Simulation summary

- Co3 Fe2 Ge1 (10-10) surface (P-3m1, No. 164), 10.3 Å thick: HISS (remark: doubtful: it includes the strain energy of another functional's geometry) specific surface energy 2.65 J/m2